Computed values

r2SCAN+U predicts that NaCr3O8 in C2/m has a G of 31 GPa and a modulus of elasticity of 75 GPa.